Computed values

- near-interface N vacancy complexed with 2 H atoms at Si3N4/Si(001), 3.7 Å into the amorphous Si3N4 from interface 1: HSE06 (remark: one site in one model; the defect moves or rebonds away from this site) total spin moment in charge state -1 0.00 μ_B
- Ta in place of Al at the Σ = 9 (221) symmetric tilt grain boundary (tilt axis [1-10]) in CsCl-type NiAl, substituting for Al 2.2 Å from the boundary plane, one solute atom per 0.74 nm²: r2SCAN (remark: not checked against measurements) solute segregation energy, referenced to a substitutional site in bulk NiAl (negative values favour segregation) -0.79 eV
- α-cristobalite SiO2 (101) with silanol number αOH = 4.9 nm⁻² (single silanols), O atom (in CHMnO2; bonded to C; accepting an H bond from O) of the adsorbed product of the step O-Mn(EtCp)* + HCOOH → O-Mn(O2CH)* + EtCpH (earlier: Mn(EtCp)2 binds at O-H and loses EtCp as EtCpH), coverage 0.61 per nm²: HSE06 ΔSCF on r2SCAN+rVV10 geometries (remark: its lab check passed, but had no case like this; the product may have lower forms) O 1s binding energy (referenced to the vacuum level of the adsorbate-free surface, calibrated to one measured line) 537.76 eV, O 1s BE shift from the substrate signal -0.19 eV
- cubic diamond (carbon), complex of a substitutional Al impurity and a substitutional N impurity (Al_C–N_C), charge +1, spin 1/2, about Cs symmetry, nucleus: C with 4 C at 1.50 to 1.56 Å, 1.5 Å from the atom with the most spin, mean of 2 alike: r2SCAN on HSE06 geometries (remark: probably depends on the cell's size; in a test radical the isotropic part was over 25% off the all-electron value) A_iso(¹³C) -4.18 MHz, ¹³C anisotropic hyperfine parameter b (A∥ = a + 2b) 1.93 MHz
- MoCl4/SiH3Cl thermal ALD of MoSi2 on Mo/Si-terminated tetragonal MoSi2(110), doses: 10 Pa for 2 s then 100 Pa for 10 s, with 5 s purges: a mean-field microkinetic model on r2SCAN+rVV10//rev-vdW-DF2 (worse than guessing on published processes) (remark: this model missed its lab check; some by-products' volatility is assumed; a dose's limit may be the assumed depth at some temperatures) onset temperature of the ALD window in a scan from 50 to 400 °C 300 °C
- reaction 2 MoCl4(g) + 8/3 (CH3)2NNH2(g) → Mo2N(s) + 8/3 CH3NCH2(g) + 5/6 N2(g) + 8 HCl(g): rev-vdW-DF2 (remark: this method missed its lab check, putting depositions too far uphill) ΔE_elec of reaction 1.28 eV, thermodynamic driving force as ΔG of reaction at 200 °C, each gas at 1 bar -4.12 eV, thermodynamic driving force as ΔG of reaction at 300 °C, each gas at 1 bar -5.03 eV, thermodynamic driving force as ΔG of reaction at 400 °C, each gas at 1 bar -5.95 eV
- pristine Al-O bond near the interface of amorphous Al2O3 on one-layer WSe2, 1.8 Å into the amorphous Al2O3 from interface 1, total charge 0, reaction: among the atoms of Al-O + H2, a step that breaks Al-O and H-H and forms Al-H, Al-O and O-H: HSE06+D3(BJ) (remark: one path at one site in one model; a more direct path may be much lower; an end point may not be fully relaxed; not checked against measurements) transition-state energy relative to the isolated neutral site and gas-phase H2 1.82 eV
- O vacancy complexed with NH near the o-HfO2(100)/a-SiO2 heterointerface, 0.7 Å into the orthorhombic HfO2 from interface 1: r2SCAN (remark: one site in one model; a lower state of another sort isn't counted; not checked against measurements) passivation reaction energy (negative if exothermic) exchanging atoms with N2 molecules and H2 molecules (Fermi level at mid-gap of orthorhombic HfO2) -0.51 eV, passivation reaction energy (negative if exothermic) from NH3, releasing H2 (Fermi level at mid-gap of orthorhombic HfO2) 0.48 eV
- Mo [Im-3m], interstitial I, under 1 bar of I2, if no compound forms: r2SCAN (remark: not checked against measurements; the small cell strains the interstitial, raising its energy) base-10 logarithm of the solid solubility of iodine at 100 °C in atoms per matrix atom -153.4, base-10 logarithm of the solid solubility of iodine at 400 °C in atoms per matrix atom -87.0, base-10 logarithm of the solid solubility of iodine at 800 °C in atoms per matrix atom -56.1
- the reaction Ir(MeCp)(chd)* + O* → Ir(cyclo[CH2CHCHCHCHCH])(MeCp)* + OH* on Ir(211) precovered with 7.7 O per nm², 1.82 nm² cell, chd: 1,3-cyclohexadiene: r2SCAN+rVV10//rev-vdW-DF2 (remark: the same calculation in rev-vdW-DF2 missed its lab check on clean surfaces' barriers; an adsorbate's ring lies on the surface, and has nearly left its metal; an adsorbed state may be short-lived; the barrier may be far too high, as the path may not begin at the reactant's lowest pose) reaction barrier referenced to the separately adsorbed reactants 1.12 eV
- encounter complex of RhCl(CO)2 and PH3 en route to the oxidative-addition product RhH(PH2)Cl(CO)2 in the gas phase, singlet: ωB97M-V//ωB97X-D3(BJ) (remark: not checked against measurements) relative enthalpy at 298 K (vs. separated reactants) -142.8 kJ mol⁻¹
- InGaZnO4 (amorphous, quench rate = 3 K/ps), In atom (bonded to 5 O; 3.53 Å from the defect) at interstitial H (charge -1; as H on metal; nearest metals In at 1.8 Å, Zn at 2.5 Å, Ga at 2.9 Å, In at 3.1 Å and Ga at 3.1 Å): r2SCAN (remark: such values missed their lab check, which had only other elements; a learned potential made the glass; usually not the lowest form at this charge; includes a lasting rearrangement of the glass) C_Q(¹¹⁵In) -262 MHz, η (EFG) 0.56
- the gas-phase ligand exchange BBr3 + Al(N(CH3)2)3 → BBr2N(CH3)2 + Al(N(CH3)2)2Br: PBE0-D3(BJ)//ωB97X-D3(BJ) (remark: not checked against measurements) reaction enthalpy ΔHr (298 K) -162.9 kJ mol⁻¹
- niobium trialuminide [I4/mmm], Nb-site Cd (Cd_Nb), rich limits set by the pure elements or spontaneous vacancies, ignoring other compounds: RPBE on r2SCAN geometries (remark: not checked against measurements) defect formation energy of dissolved Cd, Nb-rich chemical potentials, bulk Cd reference 3.37 eV, defect formation energy of dissolved Cd, Al-rich chemical potentials, bulk Cd reference 1.70 eV
- polar o-HfO2 co-doped on the cation sublattice with Al (12.5%) and Mo (6.25%), stress-free, one quasi-random Hf26Al4Mo2O64 cell, single domain, axis 1 the long one and 3 along the polarization as counted from fluorite: r2SCAN (remark: not checked against measurements; uncertain, as one strain is very soft) d33 -4.1 pm/V, d31 -24.4 pm/V, d32 1.1 pm/V, d15 -25.8 pm/V, d24 3.5 pm/V
- amorphous In-Ga oxide (In:Ga = 1:2), O atom (bonded to 1 In and 2 Ga at 1.85 to 2.10 Å) (the higher in coupling of 2 such), defect-free, quenched sample 8: HSE06 on r2SCAN geometries (remark: such values missed their lab check; a learned potential made the glass) C_Q (e²qQ/h) of ¹⁷O 5.48 MHz
- clean monoclinic HfO2(-111) surface, band of the symmetric N-C stretch of CH3 bonded to N (the lower in wavenumber of 2 such; one mode per cell) at the reacting site after the step SiMe2(NMe2)2 → SiMe2(NMe2)* + NMe2*, 1.3 nm² cell: r2SCAN+rVV10 (remark: the product may have lower forms) average length of the stretching bonds 1.478 Å, Cartesian IFC between the bonded atoms in the bond direction 17.5 eV/Å², fraction of the band's vibrational character from the assigned motion 59 %
- formation of H* and I* from HI* on Si-terminated tetragonal WSi2(112) precovered with 14.5 × 10¹⁴ O atoms/cm², 1.24 nm² cell: harmonic transition-state theory on rev-vdW-DF2 (remark: this method missed its lab check on clean surfaces' barriers; the layer has a lower arrangement that the search missed; the barrier may be too high, as the path starts above the reactants' lowest state; the surface itself rearranges; the layer rearranges into a higher form than its reference, and a lower one may exist; may include a further rebuilding of the surface) log10 γ (reaction probability per gas-phase collision with the surface, no blocking by the layer, 300 °C) -16.1
- Ni2Al3 [P-3m1], Au diffusion via vacancies, on Ni's site, paired with a vacancy of Ni, rich limits set by the pure elements or spontaneous vacancies, ignoring other compounds: PBEsol on r2SCAN geometries (remark: the same calculation in r2SCAN missed its lab check; the whole cell distorts, so it may depend on the cell's size; an upper bound; diffusion in real samples may be far faster) Ni-rich activation energy for diffusion via equilibrium vacancies 4.65 eV, Al-rich activation energy for diffusion via equilibrium vacancies 3.09 eV
- the aqueous cleavage of the Si-As bond of SiF3-AsH2 (a cluster model of arsenic-doped silicon) by F⁻, 3 further explicit waters, etchant at 1 mol/L, associative path: DLPNO-CCSD(T)/CBS//B3LYP-D4 plus ωB97M-V/SMD solvation (remark: this method missed its lab check; the change with temperature is unreliable) log10 of the Eyring rate constant per bond (s⁻¹) at 80 °C and 1 M etchant 5.6
- Si dangling bond (backed by three C) with added OH near the interface of SiO2 on the polar faces of 4H-SiC (model 3), 0.7 Å into the 4H-SiC from interface 1, the Si face, (0001), of 4H-SiC against SiO2: HSE06 (remark: one site in one model; its depth differs with its charge) total spin moment in charge state 0 0.00 μ_B
- bare monoclinic ZrO2(001), Mo atom (in ClMoO2; bonded to 2 O and Cl, and to 2 O of the surface) of reacted MoO2Cl2 (split into ClMoO2 (on O and Zr) and Cl (on Zr)), coverage 0.93 per nm²: r2SCAN+rVV10 (remark: the surface is metastable, as it has a lower form; other products may be lower) min. Mo-O bond distance 1.77 Å, longest Mo-O bond distance 1.78 Å, bonded Mo–Cl distance 2.24 Å, shortest adsorbate–surface Mo–O distance 1.92 Å, length of the longest bond from molybdenum to surface oxygen 1.94 Å, vertical offset Δz from the highest non-H atom of the pre-adsorption surface 1.0 Å
- amorphous Ga-Zn-O with Ga:Zn = 1:1, Zn atom (bonded to 4 O; 3.52 Å from the defect) at interstitial H (charge +1; as a hydroxyl; nearest metals Ga at 2.4 Å, Zn at 2.4 Å, Ga at 3.0 Å, Zn at 3.1 Å and Zn at 3.5 Å): r2SCAN (remark: such values missed their lab check; a learned potential made the glass) ⁶⁷Zn quadrupolar coupling constant C_Q -26.8 MHz, η (EFG) 0.86
- single magnesium adatom at the B-type step edge, with its triangular microfacet, on platinum (111): PBEsol energy at the lower step edge relative to the terrace -0.700 eV
- interstitial N near the interface of amorphous Al2O3 on amorphous InGaZnO4, 1.1 Å into the amorphous InGaZnO4 from interface 1, bonded to 1 Ga + 2 O at charge +3, bonded to 1 Al + 1 Ga + 1 O + 1 Zn at charge -1: r2SCAN (remark: one site in one model; the glass itself may hold the carrier; a lower electronic state wasn't relaxed; not converged with the cell's size; the same calculation in HSE06 missed its lab check) trap energy ET − EV for the +3/+1 transition, with respect to the a-InGaZnO4 valence band 0.86 eV
- amorphous In-Ga-Zn oxide (In:Ga:Zn = 2:1:2), O atom (bonded to 1 In and 3 Zn; 3.81 Å from the defect) at interstitial H (charge +1; as a hydroxyl; nearest metals In at 2.6 Å, Zn at 2.7 Å, In at 2.7 Å, Ga at 2.7 Å and In at 3.0 Å): LAK on r2SCAN geometries (remark: such values missed their lab check; a learned potential made the glass) C_Q (e²qQ/h) of ¹⁷O -1.71 MHz
- Cl-doped CdTe (F-43m, 9.0×10²⁰ cm⁻³, 6.25% of Te sites substituted), periodic array of neutral dopants, at the undoped r2SCAN+rVV10 lattice, no spin-orbit coupling: HSE06 on r2SCAN geometries (remark: this method missed its lab check; the mass is rough, as the band is strongly mixed; the sampled k-points may miss some valleys) optical effective mass of electrons m*_opt 0.371 m0, bare plasma energy 1.83 eV
- gallium(III) arsenide, complex of As-site C and As-site Te (C_As–Te_As), charge 0, atom: Te with 4 Ga at 2.67 to 2.76 Å, part of the defect: HSE06 ΔSCF on r2SCAN geometries (remark: such values missed their lab check, which had only other elements; one k-point can split like atoms by about 0.3 eV) Te 3d XPS chemical shift vs. Te on the As site (q = +1) -0.32 eV
- one adsorbed Ta atom on an Pd(100) substrate: r2SCAN+rVV10 (remark: this method missed its lab check on metal adatoms; the adatom is metastable, as it's lower once it enters or rearranges the surface; the slab's magnetism may be an artefact) energy change on adsorbing an isolated atom on the surface (negative if bound) -8.603 eV
- non-polar orthorhombic (Pbcn) HfO2 with La on 12.5% of the cation sites and compensating vacancies on 3.12% of the O sites, with the dopants clustered on neighbouring sites, stress-free, Hf28La4O62 cell: r2SCAN (remark: not checked against measurements) smallest pseudocubic lattice constant 5.002 Å, intermediate-length cell edge in the pseudocubic setting 5.259 Å, largest pseudocubic lattice parameter 5.705 Å
- short-circuited IrO2(100)/Hf0.5Zr0.5O2(001)/IrO2(100) capacitor with a polar Pca2_1 film and O-terminated electrodes, 8 cation planes thick, ordered alloy, rutile IrO2 strained to fit the film, abrupt single-domain model, polarization counted from cubic fluorite, with 1 O removed for each outermost cation at its top interface, polarized toward the top interface: RPBE on r2SCAN+rVV10 geometries (remark: not checked against measurements; some inner layers became tetragonal or distorted; an electrode reconstructed; the reference film became distorted at an interface) top-interface CBO shift from the stoichiometric-interface value -0.07 eV
- reaction H2* → 2 H* on Al-precovered (17.1 nm⁻²), Al-terminated Al3Ti(110), 1.4 nm² cell: harmonic transition-state theory on RPBE//rev-vdW-DF2 (remark: DFT didn't follow the whole path) log10(k1/s⁻¹), forward step, T = 200 °C -1.3, log10(k1/s⁻¹), forward step, T = 300 °C 0.6, log10(k1/s⁻¹), forward step, T = 400 °C 1.9, base-10 logarithm of the per-site reverse rate constant in s⁻¹ at 300 °C and unit coverages 6.5, log10 of the reaction probability per gas-surface collision at 300 °C -11.1